- YPt₂(110) on AlN(112̄0): r2SCAN+rVV10 with HSE06 band edges (remark: this method failed a lab check: a barrier's change between two metals on one substrate) Ec − EF at the interface 2.86 eV, EF − Ev at the interface 2.78 eV
- Pm-3m FeNi3(111) on R-3c Cr2O3(0001): r2SCAN+rVV10 with HSE06 band edges (remark: this method failed a lab check: a barrier's change between two metals on one substrate) Ec − EF at the interface 1.86 eV, EF − Ev at the interface 2.68 eV
- Ti(101̄1) on RbI(100): r2SCAN+rVV10 with HSE06 band edges (remark: this method failed a lab check: a barrier's change between two metals on one substrate) Ec − EF at the interface 0.944 eV, EF − Ev at the interface 3.66 eV
- ZrTe₂(0001) on ZnSb₂O₆(100): r2SCAN+rVV10 with HSE06 band edges (remark: this method failed a lab check: a barrier's change between two metals on one substrate) Ec − EF at the interface -0.279 eV, EF − Ev at the interface 3.09 eV
- PtSe₂(0001) on hexagonal GaN(101̄0), lattice match 3: r2SCAN+rVV10 with HSE06 band edges (remark: this method failed a lab check: a barrier's change between two metals on one substrate) Ec − EF at the interface 1.68 eV, EF − Ev at the interface 1.52 eV
- W(110) on Y2SiO5(−111) (X2 oxyorthosilicate structure): r2SCAN+rVV10 with HSE06 band edges Ec − EF at the interface 2.22 eV
- NbRh₃(110) on cubic ZnS(110): r2SCAN+rVV10 with HSE06 band edges (remark: this method failed a lab check: a barrier's change between two metals on one substrate) Ec − EF at the interface 1.70 eV, EF − Ev at the interface 1.71 eV
- MoP(0001) on ZnO(0001)A: r2SCAN+rVV10 with HSE06 band edges (remark: this method failed a lab check: a barrier's change between two metals on one substrate) Ec − EF at the interface -0.0728 eV, EF − Ev at the interface 2.59 eV